Simulation summary

an extra Rh atom in amorphous sp²-bonded BN, Fermi level at mid-gap by PBEsol on r²SCAN geometries (remark: not checked against measurements; the glass is a bond-switching model; no lower charge was tried) => ground-state charge state -1 e
one Be interstitial in porous carbon-doped oxide (SiCOH) with a methyl-to-Si ratio of 2/3, E_F = E_g/2 above the VBM by r²SCAN+rVV10 on r²SCAN geometries (remark: not checked against measurements; the glass is a bond-switching model; no lower charge was tried) => ground-state charge state 0.00 e
indium phosphide InP (space group F4̄3m), Fe on In's site at the In core of the 30° Shockley partial, Burgers vector 1/6⟨112⟩, line along ⟨110⟩, glide plane (111), core structure: glide set, with its core atoms paired along the line, one defect per 16.7 Å of line by HSE06 on r²SCAN geometries (remark: not checked against measurements) => thermodynamically stable defect charge state at the core, E_F at 65% of the band gap above the VBM 1 e, equilibrium charge state q in the bulk for E_F = E_VBM + 65% of E_g -1 e, bulk defect level (0/-1) above E_v 0.62 eV
tungsten interstitial in amorphous LaAlO₃, E_F = E_g/2 above the VBM by DD-PBE0 on r²SCAN geometries (remark: not checked against measurements; a learned potential made the glass) => ground-state charge state 5 e
tungsten interstitial in amorphous Si₂N₂O, E_F = E_g/2 above the VBM by r2SCAN (remark: not checked against measurements; a learned potential made the glass; no lower charge was tried; the guest binds to a flaw of the glass in some cells) => ground-state charge state 0.00 e
interstitial Ga atom in low-density a-SiO₂, E_F = E_g/2 above the VBM by r²SCAN+rVV10 on r²SCAN geometries (remark: not checked against measurements; the glass is a bond-switching model) => ground-state charge state 1 e
GaAs (space group F-43m), interstitial Zn at the Ga core of the Frank partial of vacancy type, Burgers vector 1/3⟨111⟩, line along ⟨110⟩, fault plane (111), lowest core structure found, one defect per 16.0 Å of line by HSE06 on r²SCAN geometries (remark: not checked against measurements) => lowest-formation-energy charge state in the dislocation core, E_F at midgap 0.00 e, ground-state charge of the defect in bulk material away from the dislocation, E_F at the middle of the band gap 2 e, charge transition level ε(+2/0) at the dislocation core, relative to the bulk VBM 0.26 eV, bulk defect level (+2/0) above E_v 0.78 eV
SiC (space group P63mc), Ge on Si's site at the C core of the Frank partial of vacancy type, 4H polytype, Burgers vector 1/4[0001], line along ⟨11-20⟩, fault plane (0001), lowest core structure found, one defect per 12.3 Å of line by HSE06 on r²SCAN geometries (remark: not checked against measurements) => lowest-formation-energy charge state in the dislocation core, E_F at midgap 0.00 e, ground-state charge of the defect in bulk material away from the dislocation, E_F at the middle of the band gap 0.00 e, charge transition level ε(+1/0) at the dislocation core, relative to the bulk VBM 1.23 eV
titanium interstitial in hydrogenated silicon nitride glass (SiN:H), 20 at.% hydrogen, E_F = E_g/2 above the VBM by HSE06 on r²SCAN geometries (remark: not checked against measurements; the glass is a bond-switching model; no lower charge was tried) => ground-state charge state 1 e
one additional Ga atom in an amorphous SiO₂ network carrying one OH group per six Si atoms, E_F = E_g/2 above the VBM by r2SCAN (remark: not checked against measurements; the glass is a bond-switching model) => ground-state charge state 1 e
Ge (space group Fd-3m), interstitial Cl at the perfect screw dislocation, Burgers vector 1/2⟨110⟩, line along ⟨110⟩, core structure: glide set, reconstructed with a double period, one defect per 16.1 Å of line by HSE06 on r²SCAN geometries (remark: not checked against measurements; an electronic state is unsure) => thermodynamically stable defect charge state at the core, E_F at 48% of the band gap above the VBM 1 e, equilibrium charge state q in the bulk for E_F = E_VBM + 48% of E_g 1 e
tungsten interstitial in amorphous Si₃N₄, E_F = E_g/2 above the VBM by PBEsol on r²SCAN geometries (remark: not checked against measurements; a learned potential made the glass; no lower charge was tried; the guest binds to a flaw of the glass in some cells) => ground-state charge state 0.00 e